DFT results

[r2SCAN meta-GGA] near-interface Ga dangling bond with three N back-bonds at SiO2 on both polar faces of GaN, 0.7 Å into the GaN from interface 1, the Ga face, (0001), of GaN against SiO2, total charge 0, reaction: Ga-H + HF → Ga-F + H2 (remark: one path at one site in one model; the H2 is bound to the site; an end point may not be fully relaxed; the path dips below its end; not checked against measurements): reaction energy ΔE_r (E_FS − E_IS) = -0.66 eV
[LC-ωPBE] dangling bond on an N atom bonded to two Si, near Si3N4/polar-Al0.25Ga0.75N interfaces, 1.8 Å into the amorphous Si3N4 from interface 2, the N face, (000-1), of Al0.25Ga0.75N against Si3N4, total charge 0, reaction: among the atoms of N• + H2, a step that breaks N-H and N-H and forms N-Si, N-H and Si-H (remark: one path at one site in one model; the dangling bond's spin starts on another atom; the products have a lower arrangement; not checked against measurements): reaction energy ΔE_r (E_FS − E_IS) = 2.19 eV